{"formula": "CoPt3O6", "sg": "Cmmm", "case": "at 600 K", "xc": "r2SCAN+U", "lattice thermal conductivity (a) [W/(m K)]": 12, "lattice thermal conductivity (b) [W/(m K)]": 10, "lattice thermal conductivity (c) [W/(m K)]": 17}
{"formula": "NiScF6", "sg": "R-3", "case": "at 600 K", "xc": "r2SCAN+U", "lattice thermal conductivity [W/(m K)]": 3.0, "isotopically pure lattice thermal conductivity [W/(m K)]": 3.0, "lattice thermal conductivity in 100 nm grains [W/(m K)]": 2.8, "lattice thermal diffusivity [mm²/s]": 1.0, "isochoric heat capacity [MJ/(m³ K)]": 3.03, "heat capacity weighted anharmonic linewidth percent of frequency": 7.0}